Calculated properties

Rb3Hg2MnCl9 [P-3m1] | r2SCAN+U+rVV10 | average electron effective mass: 0.24 m₀
Ag3TaS4 [P-43m, #215] | r2SCAN+rVV10 | average electron effective mass: 0.61 m₀
VP3O9 [P212121] | r2SCAN+U | average electron effective mass: 38.00 m₀
Rb2U2PuTe6 [C2/m, #12] | r2SCAN+rVV10 | average electron effective mass: 2.60 m₀
Ag6SeS2 [C2/m, #12] | r2SCAN | average electron effective mass: 0.30 m₀
RaZnH4 [Pnma, #62] | r2SCAN | average electron effective mass: 1.30 m₀
Li4FeH6 [R-3c, #167] | r2SCAN | average electron effective mass: 1.20 m₀
SrScH5 [C2/c, #15] | r2SCAN | average electron effective mass: 1.90 m₀
C6H4Cu2N4S2 [P2_1/c, #14] | r2SCAN+rVV10 | average electron effective mass: 5.10 m₀
MgZnMn2O6 [R3, #146] | r2SCAN+U | average electron effective mass: 3.20 m₀
C12H15ClN2O2S [P-1] | r2SCAN+rVV10 | average electron effective mass: 7.30 m₀
Rb2UNpSe6 [Fm-3m, #225] | r2SCAN+rVV10 | average electron effective mass: 8.00 m₀
CsRb(BH4)2 [P-3m1, #164] | r2SCAN | average electron effective mass: 0.65 m₀
LiVP2Se6 [C2] | r2SCAN+rVV10 | average electron effective mass: 2.90 m₀
Pb8Zr5Ti3O24 [Pm, #6] | r2SCAN | average electron effective mass: 4.00 m₀
C18H28N4O2S2Si [P-1] | r2SCAN+rVV10 | average electron effective mass: 8.60 m₀
ZnInAlS4 [I-4, #82] | r2SCAN | average electron effective mass: 0.28 m₀
Mg3Ti9O20 [P1] | r2SCAN+U | average electron effective mass: 8.20 m₀
SrYAuTeSe2 [Cmcm, #63] | r2SCAN+rVV10 | average electron effective mass: 0.81 m₀
P-phase copper(I) tetrathiomolybdate | r2SCAN+rVV10 | average electron effective mass: 1.20 m₀
V(SeO3)2 [P2_1/c, #14] | r2SCAN+U | average electron effective mass: 2.20 m₀
C4H12N10O8 [P-1] | r2SCAN+rVV10 | average electron effective mass: 6.90 m₀
Si (elemental silicon) [Cm, #8] | r2SCAN | average electron effective mass: 0.55 m₀ [experiment: Si (phase not stated): electron mass 0.19 m_e (smallest effective mass)]
TbHP4O12 [P2_1/c, #14] | r2SCAN | average electron effective mass: 0.56 m₀